Calculated properties

formula & symmetry & case & theory & remark & result \\
\hline
triclinic O$_{6}$ScTi$_{2}$V & P1, No. 1 & - & r²SCAN+U & - & hole effective mass along a direction 13° from [101] 2.0 mₑ; hole effective mass along a direction 13° from [110] 5.8 mₑ; hole effective mass along a direction 6° from [011] 32 mₑ \\
orthorhombic AuGdSrTe$_{3}$ & Cmcm, No. 63 & - & r²SCAN+rVV10 & - & Gd 5d orbital occupancy per atom 2.0; Gd 4f orbital occupancy per atom 7.1; band center ε_4f − E$_{VBM}$ of occupied Gd states -5.68 eV; Au 5d orbital occupancy per atom 9.8; band center ε_5d − E$_{VBM}$ of occupied Au states -4.34 eV; Te 5s orbital occupancy per atom 1.8 \\
rhombohedral Ag$_{2}$LaSc$_{2}$Sn$_{2}$ & R$\bar{3}$m, No. 166 & - & r²SCAN & metallic, and in good metals electrons carry most of the heat & bulk-to-shear modulus ratio 1.68; longitudinal sound velocity 4.25 km/s; shear wave velocity 2.44 km/s; mean sound speed 2.71 km/s; characteristic Debye temperature Θ 280 K; minimum lattice thermal conductivity 0.61 W m⁻¹ K⁻¹ \\
tetragonal Pd$_{2}$SnY$_{2}$ & P4/mbm, No. 127 & 119Sn Mössbauer spectrum & r²SCAN & - & Sn Mössbauer isomer shift with respect to CaSnO$_{3}$ or SnO$_{2}$ 1.82 mm/s; ΔE$_{Q}$(Sn) -0.74 mm/s; Sn-site V$_{zz}$ 8.90 ×10²¹ V/m²; electric field gradient asymmetry η at the tin nucleus 0.00 \\
hexagonal AuCeSn & P6$_{3}$mc, No. 186 & - & r²SCAN & - & stiffness coefficient c$_{11}$ 148 GPa; stiffness coefficient c$_{12}$ 68.9 GPa; stiffness coefficient c$_{13}$ 49.8 GPa; stiffness coefficient c$_{33}$ 89.7 GPa; stiffness coefficient c$_{44}$ 53.0 GPa \\
tetragonal Cd$_{2}$GeP$_{4}$Sn & I$\bar{4}$, No. 82 & - & r²SCAN & - & stiffness coefficient c$_{16}$ 0.4 GPa \\
orthorhombic Al$_{9}$La$_{11}$Zn$_{4}$ & Cmmm, No. 65 & - & r²SCAN & - & average net Bader charge per La atom 1.10 e; average net Bader charge per Zn atom -1.02 e; average net Bader charge per Al atom -0.88 e \\
rhombohedral Ni$_{9}$Sc$_{2}$Zr & R$\bar{3}$m, No. 166 & - & r²SCAN & metallic, and in good metals electrons carry most of the heat & bulk-to-shear modulus ratio 2.32; longitudinal sound velocity 6.05 km/s; shear wave velocity 3.16 km/s; mean sound speed 3.54 km/s; characteristic Debye temperature Θ 450 K; minimum lattice thermal conductivity 1.3 W m⁻¹ K⁻¹ \\
orthorhombic AlCu$_{3}$Ni$_{2}$ & Cmmm, No. 65 & - & r²SCAN & - & energy width ΔE of the hyperbolic window 0.00 eV; interband ε$_{2}$ averaged over 800–2500 nm 34 \\
Sr(BF4)(PF6) & P-62m & - & r²SCAN & - & m$_{h}$ (∥ ab) 16 mₑ; hole eff. mass (c direction) 11 mₑ \\
monoclinic C$_{3}$Cl$_{5}$Y$_{6}$ & C2/m, No. 12 & - & r²SCAN & - & ρ × λ (worst axis) 499 ×10⁻¹⁶ Ω m² \\
tetragonal MnPd$_{9}$Zr$_{2}$ & P4/mmm, No. 123 & - & r²SCAN & - & compression modulus 174 GPa \\